Simulation summary

* the aqueous half-reaction [SbF4(OH)2]⁻ + 2 H⁺ + 2 e⁻ ⇌ [SbF4(H2O)]⁻ + H2O: r2SCAN-D4/SMD//B3LYP-D4 with 12 explicit outer waters (remark: the method's mean absolute error on like measurements is 0.30 V) standard electrode potential relative to the standard hydrogen electrode (SHE) 0.53 V
* aqueous [WOF₅]⁻,H⁺/[WF₅(OH)]⁻ couple (one e⁻): PBE0-D3(BJ)/SMD//B3LYP-D4 with 12 explicit outer waters (remark: the method's mean absolute error on like measurements is 0.19 V; a species often fell apart among outer waters) standard electrode potential relative to the standard hydrogen electrode (SHE) -0.53 V
* reduction of aqueous [GeCl₂(OH)₂(H₂O)] by 2 electrons and 2 H⁺ to give [GeCl₂(H₂O)] and 2 H₂O: ωB97M-V/SMD//B3LYP-D4 with 12 explicit outer waters (remark: the method's mean absolute error on like measurements is 0.19 V) standard electrode potential relative to the standard hydrogen electrode (SHE) -0.08 V
* electrode reaction [Cr(NH₃)(H₂O)₅]³⁺ + e⁻ ⇄ [Cr(NH₃)(H₂O)₅]²⁺ (aqueous): ωB97M-V/SMD//B3LYP-D4 with no outer waters and a literature proton hydration energy (remark: this method missed its lab check; the method's mean absolute error on like measurements is 0.49 V) standard electrode potential relative to the standard hydrogen electrode (SHE) 0.41 V
* cathodic half-reaction [Sn(C₆H₅O₇)(OH)₃]²⁻ + 2 H⁺ + 2 e⁻ → [Sn(C₆H₄O₇)(H₂O)]²⁻ + 2 H₂O in aqueous medium, ligand, in any protonation state: citrate: ωB97M-V/SMD//B3LYP-D4 with 12 explicit outer waters (remark: the method's mean absolute error on like measurements is 0.19 V) standard electrode potential relative to the standard hydrogen electrode (SHE) 0.12 V
* the aqueous half-reaction [GeF3(OH)2]⁻ + 2 H⁺ + 2 e⁻ ⇌ [GeF3]⁻ + 2 H2O: PBE0-D3(BJ)/SMD//B3LYP-D4 with no outer waters (remark: the same calculation in ωB97M-V/SMD missed its lab check; the method's mean absolute error on like measurements is 0.38 V) standard electrode potential relative to the standard hydrogen electrode (SHE) -0.05 V
* aqueous half-reaction [CuF₃(H₂O)₃] + e⁻ ⇌ [CuF₃(H₂O)₃]⁻: r2SCAN-D4/SMD//B3LYP-D4 with 12 explicit outer waters (remark: the method's mean absolute error on like measurements is 0.30 V) standard electrode potential relative to the standard hydrogen electrode (SHE) 1.94 V
* the aqueous half-reaction [TiF(H2O)5]³⁺ + e⁻ ⇌ [TiF(H2O)5]²⁺: PBE0-D3(BJ)/SMD//B3LYP-D4 with 12 explicit outer waters (remark: the method's mean absolute error on like measurements is 0.19 V) standard electrode potential relative to the standard hydrogen electrode (SHE) 0.76 V
* the aqueous half-reaction [PtCl2(OH)4]²⁻ + 2 H⁺ + 2 e⁻ ⇌ [PtCl2(OH)2]²⁻ + 2 H2O: ωB97M-V/C-PCM//B3LYP-D4 with no outer waters (remark: the same calculation in ωB97M-V/SMD missed its lab check) standard electrode potential relative to the standard hydrogen electrode (SHE) 1.06 V
* aqueous [TiF₅(OH)]²⁻/[TiF₅(H₂O)]²⁻ couple with H⁺ uptake: PBE0-D3(BJ)/SMD//B3LYP-D4 with no outer waters (remark: the same calculation in ωB97M-V/SMD missed its lab check; the method's mean absolute error on like measurements is 0.38 V) standard electrode potential relative to the standard hydrogen electrode (SHE) -0.67 V